Calculated properties

Formula  Space group  Theory  α_sol (flat surface) [%]  Q_LSP (−ε′/ε″) at 633 nm  Reflectance at 633 nm [%]  Luminous transmittance in daylight (10 nm film) [%]  Polarised reflectance contrast ΔR at 633 nm [points]
orthorhombic SrPdTl₂  #63  r²SCAN+rVV10  37  0.18  55  28  8